[r2SCAN+rVV10] Ca2MnGaO5 (space group Cm), P substituting for O (next to 1 Ga), 1 in 20 (remark: doubtful: it includes the strain energy of another functional's geometry): ΔE_sub = 5.30 eV
[GGA-PBEsol] MnRu2As (manganese ruthenium arsenide) (space group Fm-3m), (110) surface, 4.2 Å film: DOS near EF (about ±0.2 eV) = 1.167 states/eV per atom, spin polarisation of the electronic states near the Fermi level = 49.15 %, maximum local spin moment = 3.352 μB
[HSE] cubic TiSrO3, neutral vacant O site (Va_O), 40-atom cell, from the pure elements (remark: doubtful: it includes the strain energy of another functional's geometry): defect formation enthalpy ΔHf = 6.21 eV
[GGA-PBEsol] ZrTiSi2 (zirconium titanium silicide) (space group Pmn21), (100) surface, 7.4 Å film: γ_surf = 2.08 J/m^2
[GGA-PBEsol] intermetallic Mg2ZrTi, film with its surfaces parallel to the (110) planes, about 8 Å thick: E_vac − EF = 3.63 eV
[r2SCAN+rVV10] CaMgTe2Mo2O12 (space group P-4): lowest photon energy hν with α ≥ 10 μm⁻¹ = 3.443 eV, optical reflectance for 589 nm light = 15.70 %, index of refraction at 589 nm = 2.312, extinction coefficient at 589 nm = 0.000, index of refraction at 193 nm = 2.334, extinction coefficient at 193 nm = 0.935
[r²SCAN] intermetallic TaNbW2 (space group Fm-3m), (110) surface, 9.1 Å film: average distance from each atom to its closest neighbor = 2.741 angstrom, slab thickness d between the centres of the outermost atoms = 6.813 angstrom, minimum nearest-neighbour distance = 2.728 angstrom
[GGA-PBEsol] Sr2Pt2Al3GaSi2 (space group C2): DOS near EF (about ±0.4 eV) = 0.365 states/eV per atom, ΔE_mix vs. I4mm SrPtAl2Si and I4mm SrPtGa2Si = 2.983 meV/atom
[vdW-DF3-opt2] VCoNi2Si5 (vanadium cobalt nickel silicide) (space group Imm2), (100) surface, 3.8 Å film: DOS near EF (about ±0.2 eV) = 0.601 states/eV per atom
[PET-MAD-S 1.6 (machine-learned potential)] Pd7AlGe2 (palladium aluminum germanide) (space group I4/mmm): volume = 15.6 Å³ per atom
[r²SCAN] Zr2VFe3 (space group P63/mmc), (10-10) surface, 13.0 Å film (remark: doubtful): DOS near EF (about ±0.2 eV) = 0.958 states/eV per atom, spin polarisation of the electronic states near the Fermi level = -12.10 %, maximum local spin moment = 2.760 μB
[HSE] K2PdTe2 (potassium palladium telluride) (space group Immm), (100) surface, 8.0 Å film: computed energy band gap = 0.00 eV
[GGA-PBEsol] intermetallic RhNiCuGa (space group F-43m): volume = 12.2 Å³ per atom
[HSE] intermetallic ZrIn2, film with its surfaces parallel to the (001) planes, about 14 Å thick, with Zn for the outermost In: E_vac − EF = 3.78 eV
[r²SCAN] Ir3CuZn4 (space group I4/mmm), (100) surface, 6.3 Å film (remark: doubtful): DOS near EF (about ±0.2 eV) = 0.440 states/eV per atom
[r2SCAN+SOC] Sc5Se4 (scandium selenide) (space group I4/m), P incorporated on the Se sublattice (P_Se), 1 in 12: DOS near EF (about ±0.4 eV) = 0.795 states/eV per atom
[GGA-PBEsol] intermetallic Ba4Sr3CaBi4 (space group I-42m): ΔHf = -0.75 eV atom⁻¹
[GGA-PBEsol] Cs2PdTe2 (cesium palladium telluride) (space group Pbam): Debye temperature from elastic constants = 107.5 K
[r2SCAN+SOC] AlIn2As2Sb (space group I-4m2), (100) surface, 6.5 Å film (remark: doubtful: it includes the strain energy of another functional's geometry): γ_surf = 0.61 J/m^2
[DFT-LDA] intermetallic Co2Pt, film with its surfaces parallel to the (001) planes, about 11 Å thick, with Fe for the outermost Co (remark: doubtful): spin polarisation of the electronic states near the Fermi level = -53.90 %
[r2SCAN+D3(BJ)] Hf3S5Te (space group P31m), neutral vacant Hf site (Va_Hf), 54-atom cell (remark: doubtful: the cell, or its vacuum, may be too small for this result): total spin moment per cell = 1.901 μB, maximum local spin moment = 0.744 μB
[HSE] SrTeO4 (space group P2/c), (010) surface, 6.0 Å film: γ_surf = 0.40 J/m^2
[HSE] CsIBr2 (space group R-3m), (11-20) surface, 6.4 Å film: ionization energy = 6.98 eV
[r2SCAN+rVV10] GeO2 (space group C2/m), (001) surface, 19.6 Å film (remark: doubtful: the cell isn't fully relaxed): γ_surf = 0.94 J/m^2
[r2SCAN+D3(BJ)] Sr3Pd6Bi2Sb (strontium palladium bismuth antimonide) (space group P-3m1), neutral vacant Pd site (Va_Pd), 36-atom cell, from the pure elements (remark: doubtful: it includes the strain energy of another functional's geometry): defect formation enthalpy ΔHf = 0.88 eV
[WC] NiAuSnSb (nickel gold tin antimonide) (space group P3m1), Cd incorporated on the Sn sublattice (Cd_Sn), 1 in 9: DOS near EF (about ±0.4 eV) = 0.471 states/eV per atom
[r²SCAN] intermetallic Yb7Au3 (space group P63mc), neutral Yb interstitial (Yb_i), 40-atom cell, Au-rich: defect formation enthalpy ΔHf = 2.83 eV
[TASK] intermetallic FePd2Cu (space group I4/mmm), (100) surface, 9.7 Å film: DOS near EF (about ±0.2 eV) = 0.510 states/eV per atom, spin polarisation of the electronic states near the Fermi level = -64.33 %, maximum local spin moment = 3.650 μB
[GGA-PBEsol] PdBa2O2F2 (space group I4/mmm), Rb incorporated on the Ba sublattice (Rb_Ba), 1 in 10: ΔE_sub = 3.54 eV
[DFT-LDA] In8P3As5 (space group P3m1), Al incorporated on the In sublattice (Al_In) (site 3 of 8), 1 in 24 (remark: doubtful: it includes the strain energy of another functional's geometry): ΔE_sub = -0.58 eV
[GGA-PBEsol] Ca2ZrPd9 (space group P4/mmm), neutral Zr-on-Ca antisite, 24-atom cell, from the pure elements: defect formation enthalpy ΔHf = -1.69 eV
[r2SCAN+rVV10] Ni2HfGe2 (nickel hafnium germanide) (space group I4/mmm), (100) surface, 3.8 Å film: E_vac − EF = 4.55 eV